| Formula | Space group | Case | Theory | Result |
|---|---|---|---|---|
| ordered NaAuTe0.5Se0.5(010) | Amm2 | t_film = 7.0 Å | GGA-PBE | electron affinity 3.7 eV |
| orthorhombic InLaO3(100) | - | t_film = 8.9 Å | PET-OMAD-S (machine-learned potential) | surface energy 0.9 J/m² |